With PBEsol, we obtain for Sc6GeTe3Se2 (space group #12) a mean bond length between the Sc site and its 6 nearest neighbours of 2.814 Å. With HSE06, we obtain for ScGaAl2N4 (space group #12) a mean bond length between the Sc site and its 6 nearest neighbours of 2.177 Å. With r2SCAN+D3(BJ), we obtain for Sc4SSeTe4 (space group #8) a mean bond length between the Sc site and its 6 nearest neighbours of 2.860 Å.